Computed values

[PBEsol] Cd3AlGa2Bi3Te3 in Cc: atomic volume = 33.0 Å3/atom
[HSE12s] aluminum telluride Al5Te6 in No. 12: atomic volume = 25.6 Å3/atom
[OFR2] V-Ni-Pd compound V6NiPd in No. 200: atomic volume = 12.9 Å3/atom
[PET-MAD-S 1.6 (machine-learned potential)] CuCdGe2As4 in No. 82, -2.4% biaxial strain in the (001) plane: atomic volume = 22.7 Å3/atom